First-principles data

1. hexagonal Ru (space group P6<sub>3</sub>/mmc, No. 194), substitutional Nb on the Ru site at the maximum of the generalized stacking fault energy (GSFE) curve for 1/3[-12-10] slip on the (10-10) plane: r2SCAN Bader charge on Nb at the site closest to the fault plane 1.33 e, d<sub>NN</sub>(Nb), site closest to fault plane 2.544 angstrom, Bader charge of Nb far from the fault 1.31 e, distance between Nb and its closest neighboring atom, far from the fault 2.671 angstrom, relaxation volume at a bulk-like site far from the fault plane 4.1 Å^3
2. one Nb atom on free-standing monolayer h-BN with a four-atom hole (one N and its three neighbours) whose 6 rim atoms each carry one H, where it lands: r2SCAN+rVV10 net atomic charge of Nb from Bader analysis 0.20 e, Hirshfeld atomic spin moment, Nb 4.25 μB, total magnetic moment 5 μB, nearest-neighbour Nb–N distance 2.36 angstrom, nearest-neighbour Nb–B distance 2.61 angstrom
3. bare α-Al2O3(0001), Nb atom (in Cl4Nb; bonded to 4 Cl, and to 3 O of the surface) of reacted NbCl5 (split into Cl4Nb (on Al and O) and Cl (on Al)), coverage 0.73 per nm²: r2SCAN on r2SCAN+rVV10 geometries (remark: other products may be lower; less sure, as electrons probably drifted into a level that the hole pulls down) Bader charge of Nb with the core hole (hole charge included) 2.23 e, number of electrons gained by the adsorbate on core-hole formation from Bader analysis, which overestimates the charge transfer 0.60
4. tetragonal Al<sub>3</sub>Nb (space group I4/mmm, No. 139), tetragonal D0_22-ordered, space group I4/mmm (No. 139): r2SCAN Bader charge of Nb (on the site beside 12 Al) -0.63 e, Bader charge of Al (on the site beside 4 Nb and 8 Al) 0.35 e